r2SCAN gives RbAg₂RhF₆ in No. 148 (remark: doubtful) a hole mass (harmonic mean over directions) of 7.553 m_e.
PET-MAD-S 1.6 (machine-learned potential) predicts that Mg₂Pb₂SnS₅ in No. 160 (external pressure of 2 GPa) (remark: without LO-TO splitting) has a highest zone-center phonon frequency of 334 cm⁻¹.